DFT results

optB88-vdW//rev-vdW-DF2 gives the reaction N2H4* → 2 NH2* on Rh(211) precovered with 1.7 (MeCp) per nm² (simulation cell of 1.78 nm² in the surface plane) (remark: the same calculation in rev-vdW-DF2 missed its lab check on clean surfaces' barriers; the layer has a lower arrangement that the search missed; the clean surface's cell may differ in width) a difference in gas-referenced transition-state energy between the covered and clean surfaces (covered − clean) of 0.33 eV.

RPBE//rev-vdW-DF2 predicts that the decomposition of surface-bound (CH3)3CNH2 to surface-bound (CH3)3CNH and H on Mo(110) with 5.3 coadsorbed I atoms per nm² (simulation cell of 1.12 nm² in the surface plane) (remark: the layer rearranges into a higher form than its reference, and a lower one may exist) has a difference in gas-referenced transition-state energy between the covered and clean surfaces (covered − clean) of 1.25 eV.

r2SCAN+rVV10//rev-vdW-DF2 predicts that HCOOH(ads) → HCO(ads) + OH(ads) on Ru(10-15) at an acac precoverage of 1.8 nm⁻² (1.69 nm² cell, acac: acetylacetonate) (remark: the same calculation in rev-vdW-DF2 missed its lab check on clean surfaces' barriers; the clean surface's value is doubtful; the clean surface's cell may differ in width) has a difference in gas-referenced transition-state energy between the covered and clean surfaces (covered − clean) of -0.29 eV.

optB88-vdW//rev-vdW-DF2 predicts that the reaction Si3H8* → SiH3SiH2* + SiH3* on Si-terminated NbSi2(10-12) precovered with 5.2 I per nm² (1.53 nm² cell) (remark: the same calculation in rev-vdW-DF2 missed its lab check on clean surfaces' barriers; DFT didn't follow the whole path; it binds differently on the clean surface; the clean surface's value is doubtful) has a difference in gas-referenced transition-state energy between the covered and clean surfaces (covered − clean) of 1.48 eV.

optB88-vdW//rev-vdW-DF2 gives the reaction Cu(Me-amd)* → Cu(CH3NC(CH3)NCH2)* + H* on Al-terminated θ-CuAl2(001) precovered with 2.2 Me-amd per nm² (1.83 nm² cell, Me-amd: N,N'-dimethylacetamidinate) (remark: the same calculation in rev-vdW-DF2 missed its lab check on clean surfaces' barriers; the layer has a lower arrangement that the search missed; the surface itself rearranges; the layer rearranges into a higher form than its reference, and a lower one may exist; the clean surface was searched harder than the layer; the clean surface's cell may differ in width) a difference in gas-referenced transition-state energy between the covered and clean surfaces (covered − clean) of 1.39 eV.

optB88-vdW//rev-vdW-DF2 predicts that HCOOH(ads) → HCO(ads) + OH(ads) on EtCp-precovered Ir(211) (1.6 (EtCp) per nm²) (simulation cell of 1.82 nm² in the surface plane) (remark: the same calculation in rev-vdW-DF2 missed its lab check on clean surfaces' barriers; the clean surface's cell may differ in width) has a difference in gas-referenced transition-state energy between the covered and clean surfaces (covered − clean) of 0.08 eV.

r2SCAN+rVV10//rev-vdW-DF2 predicts that the reaction Si3H8* + I* → SiH3SiH2SiH2* + HI* on Si-terminated TaSi2(10-12) precovered with 6.5 I per nm² (1.53 nm² cell) (remark: the same calculation in rev-vdW-DF2 missed its lab check on clean surfaces' barriers; the barrier may be too high, as the path starts above the reactants' lowest state; the surface itself rearranges; the layer rearranges into a higher form than its reference, and a lower one may exist; the search may have missed a lower arrangement of the layer; a lower path, on which other bonds change too, may exist; it binds differently on the clean surface; the clean surface's value is doubtful) has a difference in gas-referenced transition-state energy between the covered and clean surfaces (covered − clean) of 3.65 eV.

r2SCAN+rVV10//rev-vdW-DF2 gives the splitting of surface-bound SiH2Cl2 into adsorbed SiHCl2 and one hydrogen adatom on the silicon-terminated (110) face of Mo3Si precovered with 8.9 chlorine atoms per square nanometer (simulation cell of 1.35 nm² in the surface plane) (remark: the same calculation in rev-vdW-DF2 missed its lab check on clean surfaces' barriers; the barrier may be too low, as DFT didn't follow the whole path; it binds differently on the clean surface) a difference in gas-referenced transition-state energy between the covered and clean surfaces (covered − clean) of 3.12 eV.

rev-vdW-DF2 gives the reaction Ti(N(CH3)2)2Cl2* → Ti(N(CH3)2)Cl2* + N(CH3)2* on Al-terminated Al3Ti(110) precovered with 7.1 CH3 per nm² (simulation cell of 1.4 nm² in the surface plane) (remark: this method missed its lab check on clean surfaces' barriers; the layer has a lower arrangement that the search missed; the layer rearranges into a higher form than its reference, and a lower one may exist; the search may have missed a lower arrangement of the layer; the layer is metastable; only an estimate, as no saddle converged; it binds differently on the clean surface) a difference in gas-referenced transition-state energy between the covered and clean surfaces (covered − clean) of 4.10 eV.

r2SCAN+rVV10//rev-vdW-DF2 gives the reaction Al(CH3)Cl* → AlCl* + CH3* on Al-terminated Al3Ta(110) precovered with 9.3 C per nm² (1.4 nm² cell) (remark: the same calculation in rev-vdW-DF2 missed its lab check on clean surfaces' barriers; the layer has a lower arrangement that the search missed; the surface itself rearranges; the search may have missed a lower arrangement of the layer; may include a further rebuilding of the surface; the clean surface was searched harder than the layer; only an estimate, as no saddle converged) a difference in gas-referenced transition-state energy between the covered and clean surfaces (covered − clean) of -1.72 eV.

RPBE//rev-vdW-DF2 gives the reaction HI* → H* + I* on Al/Rh-terminated RhAl(110) precovered with 4.9 I per nm² (1.01 nm² cell) (remark: a lower path, on which other bonds change too, may exist; it binds differently on the clean surface; the clean surface's value is doubtful) a difference in gas-referenced transition-state energy between the covered and clean surfaces (covered − clean) of 0.90 eV.

RPBE//rev-vdW-DF2 predicts that the reaction AlH3(N(CH3)3)* → AlH3* + N(CH3)3* on Al/Co-terminated CoAl(110) precovered with 14.3 Al per nm² (simulation cell of 0.91 nm² in the surface plane) (remark: the clean surface was searched harder than the layer) has a difference in gas-referenced transition-state energy between the covered and clean surfaces (covered − clean) of 1.50 eV.

rev-vdW-DF2 gives surface SiH3N(CH3)2 splitting into N(CH3)2 and SiH3, all adsorbed, on Ru/Si-terminated CsCl-type RuSi(110) precovered with 14.4 Si per nm² (simulation cell of 0.97 nm² in the surface plane) (remark: this method missed its lab check on clean surfaces' barriers; it binds differently on the clean surface) a difference in gas-referenced transition-state energy between the covered and clean surfaces (covered − clean) of 0.82 eV.

RPBE//rev-vdW-DF2 gives the reaction Co(iPr-dad)2* → Co(CH3CH(CH3)NCHCNCH(CH3)CH3)(iPr-dad)* + H* on Si-terminated CoSi2(111) precovered with 6.1 H per nm² (1.49 nm² cell, iPr-dad: 1,4-diisopropyl-1,4-diazabutadiene) a difference in gas-referenced transition-state energy between the covered and clean surfaces (covered − clean) of 0.44 eV.

rev-vdW-DF2 predicts that the reaction Ni(iPr-dad)2* → Ni(CH3CH(CH3)NCHCHNC(CH3)CH3)(iPr-dad)* + H* on Ni/Si-terminated NiSi(111) precovered with 3.9 I per nm² (1.54 nm² cell, iPr-dad: 1,4-diisopropyl-1,4-diazabutadiene) (remark: this method missed its lab check on clean surfaces' barriers; it binds differently on the clean surface) has a difference in gas-referenced transition-state energy between the covered and clean surfaces (covered − clean) of 0.70 eV.

r2SCAN+rVV10//rev-vdW-DF2 predicts that the reaction AlH(CH3)2* → AlH(CH3)* + CH3* on Al-terminated γ-TiAl(110) precovered with 8.8 Cl per nm² (1.37 nm² cell) (remark: the same calculation in rev-vdW-DF2 missed its lab check on clean surfaces' barriers; the layer has a lower arrangement that the search missed; the surface itself rearranges; counts from the reactant's rearranged layer; the top may be too high, as its layer is in a higher form than the reactant's; the search may have missed a lower arrangement of the layer; may include a further rebuilding of the surface; the layer is metastable; the slab's lower magnetic state isn't used; it binds differently on the clean surface; the clean surface's value is doubtful) has a difference in gas-referenced transition-state energy between the covered and clean surfaces (covered − clean) of 0.23 eV.

rev-vdW-DF2 gives the reaction Rh(CH2CHCH2)(CO)2* → Rh(CH2CHCH)(CO)2* + H* on Si-terminated MnP-type RhSi(011) (axes b < a < c) precovered with 7.6 I per nm² (1.58 nm² cell) (remark: this method missed its lab check on clean surfaces' barriers; the layer rearranges into a higher form than its reference, and a lower one may exist; only an estimate, as no saddle converged; it binds differently on the clean surface) a difference in gas-referenced transition-state energy between the covered and clean surfaces (covered − clean) of 3.54 eV.

RPBE//rev-vdW-DF2 predicts that the reaction Sc(Me-amd)3* → Sc(Me-amd)2* + Me-amd* on Al/Sc-terminated Al3Sc(111) precovered with 6.9 H per nm² (2.03 nm² cell, Me-amd: N,N'-dimethylacetamidinate) (remark: the layer rearranges into a higher form than its reference, and a lower one may exist; the search may have missed a lower arrangement of the layer; it binds differently on the clean surface) has a difference in gas-referenced transition-state energy between the covered and clean surfaces (covered − clean) of 0.72 eV.

r2SCAN+rVV10//rev-vdW-DF2 predicts that the reaction Co(iPr-dad)2* → Co(CH3CH(CH3)NCHCNCH(CH3)CH3)(iPr-dad)* + H* on Co/Si-terminated CoSi(100) precovered with 3.8 I per nm² (1.56 nm² cell, iPr-dad: 1,4-diisopropyl-1,4-diazabutadiene) (remark: the same calculation in rev-vdW-DF2 missed its lab check on clean surfaces' barriers; the energy of spin polarization is rev-vdW-DF2's; the search may have missed a lower arrangement of the layer; the slab's lower magnetic state isn't used; it binds differently on the clean surface) has a difference in gas-referenced transition-state energy between the covered and clean surfaces (covered − clean) of -0.11 eV.

rev-vdW-DF2 predicts that the surface reaction TiCl4* → TiCl3* + Cl* on the silicon-terminated (111) face of C54-phase TiSi2 at an initial CH3 coverage of 8.8 per nm² (simulation cell of 1.36 nm² in the surface plane) (remark: this method missed its lab check on clean surfaces' barriers; the surface itself rearranges; may include a further rebuilding of the surface; it binds differently on the clean surface) has a difference in gas-referenced transition-state energy between the covered and clean surfaces (covered − clean) of 1.65 eV.

r2SCAN+rVV10//rev-vdW-DF2 predicts that the reaction SiH3Cl* → SiH2Cl* + H* on Si-terminated PtSi(011) (axes b < a < c) precovered with 4.4 PF3 per nm² (simulation cell of 1.58 nm² in the surface plane) (remark: the same calculation in rev-vdW-DF2 missed its lab check on clean surfaces' barriers; the layer has a lower arrangement that the search missed; counts from the reactant's rearranged layer; the search may have missed a lower arrangement of the layer; the clean surface was searched harder than the layer; the top lies below the separated reactants or products) has a difference in gas-referenced transition-state energy between the covered and clean surfaces (covered − clean) of -0.26 eV.

r2SCAN+rVV10//rev-vdW-DF2 gives the reaction Al(CH3CH(CH2)CH3)3* → Al(CH3CH(CH2)CH3)2* + CH3CH(CH2)CH3* on Al/Ni-terminated NiAl(110) precovered with 3.0 (EtCp) per nm² (1.64 nm² cell) (remark: the same calculation in rev-vdW-DF2 missed its lab check on clean surfaces' barriers; only an estimate, as no saddle converged; it binds differently on the clean surface) a difference in gas-referenced transition-state energy between the covered and clean surfaces (covered − clean) of 3.42 eV.

r2SCAN+rVV10//rev-vdW-DF2 predicts that the reaction Ni(PF3)* → Ni* + PF3* on Ni-terminated δ-Ni2Si(100) (axes b < a < c) precovered with 15.3 Si per nm² (simulation cell of 1.05 nm² in the surface plane) (remark: the same calculation in rev-vdW-DF2 missed its lab check on clean surfaces' barriers; it binds differently on the clean surface; the clean surface's value is doubtful) has a difference in gas-referenced transition-state energy between the covered and clean surfaces (covered − clean) of 0.52 eV.